{"formula": "Ca₂PdPtZn", "sg": "Imm2, no. 44", "xc": "r2SCAN", "imaginary part of the interband dielectric function at 3 eV": 8.2, "imaginary part of the interband dielectric function at 5 eV": 5.1}
{"formula": "NbNi₆Ga", "sg": "P4/mmm, no. 123", "xc": "r2SCAN", "imaginary part of the interband dielectric function at 0.5 eV": 9.3, "imaginary part of the interband dielectric function at 0.75 eV": 47, "imaginary part of the interband dielectric function at 1 eV": 74, "imaginary part of the interband dielectric function at 1.25 eV": 60, "imaginary part of the interband dielectric function at 1.5 eV": 52, "imaginary part of the interband dielectric function at 2 eV": 32}
{"formula": "CaRuRhGe₂", "sg": "I4̄m2, no. 119", "xc": "r2SCAN", "imaginary part of the interband dielectric function at 3 eV": 9.9, "imaginary part of the interband dielectric function at 5 eV": 7.1}
{"formula": "Y₃Cu₄P₄O₂", "sg": "I4/mmm, no. 139", "xc": "r2SCAN", "imaginary part of the interband dielectric function at 3 eV": 11, "imaginary part of the interband dielectric function at 5 eV": 8.9}
{"formula": "SrAl2Ge2", "sg": "I4/mmm", "xc": "r2SCAN", "imaginary part of the interband dielectric function at 3 eV": 30, "imaginary part of the interband dielectric function at 5 eV": 8.9}
{"formula": "HfRhZn₁₁", "sg": "C2/m, no. 12", "xc": "r2SCAN", "imaginary part of the interband dielectric function at 0.5 eV": 107, "imaginary part of the interband dielectric function at 0.75 eV": 70, "imaginary part of the interband dielectric function at 1 eV": 49, "imaginary part of the interband dielectric function at 1.25 eV": 33, "imaginary part of the interband dielectric function at 1.5 eV": 25, "imaginary part of the interband dielectric function at 2 eV": 18}
{"formula": "Ti₂Mn₃Co", "sg": "R3̄m, no. 166", "xc": "r2SCAN", "imaginary part of the interband dielectric function at 3 eV": 15, "imaginary part of the interband dielectric function at 5 eV": 9.0}
{"formula": "PrPt", "sg": "Pnma", "xc": "r2SCAN", "imaginary part of the interband dielectric function at 3 eV": 14, "imaginary part of the interband dielectric function at 5 eV": 7.4}